We ran DFT-PBEsol on ordered W0.5Mo0.5O2 in No. 65 and found that its enthalpy of formation is -2.01 eV per atom.

We ran DFT (LDA) on orthorhombic MgSiN2 in No. 33 and found that its enthalpy of formation is -1.53 eV per atom.

When InSbO2S2 in No. 65 is calculated with MACE-MPA-0 (machine-learned potential), the enthalpy of formation is -0.82 eV per atom.

When SrPbHf2O6 in I-42m is calculated with DFT-PBEsol, the enthalpy of formation is -3.08 eV per atom.

When GaB5N3As3 in P-6m2 is calculated with rev-vdW-DF2, the enthalpy of formation is 0.55 eV per atom.

When ordered MgS0.6Se0.2Te0.2 in No. 44 is calculated with DFT (LDA), the enthalpy of formation is -1.23 eV per atom.

In the lab, PbTe (Fm-3m) shows a formation enthalpy of -69.1 kJ/mol. When B2 PbTe is calculated with DFT-PBEsol, the enthalpy of formation is -0.19 eV per atom.

When Hf2Si2SeS in P4mm is calculated with DFT-PBE, the enthalpy of formation is -1.06 eV per atom.

As measured, LaTe (Fm-3m) has a formation enthalpy of -279.2 kJ/mol (298 K, Knudsen effusion mass spectrometry). We ran DFT-r2SCAN on rock-salt LaTe in No. 225 and found that its enthalpy of formation is -1.84 eV per atom.

When ordered Zr0.75Hf0.25O2 in No. 166 is calculated with rSCAN (remark: doubtful: it includes the strain energy of another functional's geometry), the enthalpy of formation is -3.79 eV per atom.

When TaPtSe4 in No. 10 is calculated with PBE+D3(BJ), the enthalpy of formation is -0.44 eV per atom.

When AgCuIn in No. 156 is calculated with r²SCAN+rVV10 (remark: doubtful: it includes the strain energy of another functional's geometry), the enthalpy of formation is 0.15 eV per atom.